Cl6 Cu4 F1 Mn1 (space group F4̄3m, cubic) by r²SCAN+U -> principal component of the electric field gradient at the copper site 2.79 ×10²¹ V/m², EFG asymmetry (Cu) 0.00, size of the Cu NMR quadrupolar coupling CQ 14.8 MHz, position of the highest-frequency peak in the copper NQR spectrum 7.41 MHz, principal component of the electric field gradient at the manganese site 0.00 ×10²¹ V/m², principal component of the electric field gradient at the chlorine site -12.7 ×10²¹ V/m²
Pd4 Sn1 Te5 (space group C2/m, monoclinic) by r²SCAN+rVV10 -> real dielectric function ε1(633 nm) -5.0, imaginary part of the relative permittivity at 633 nm 21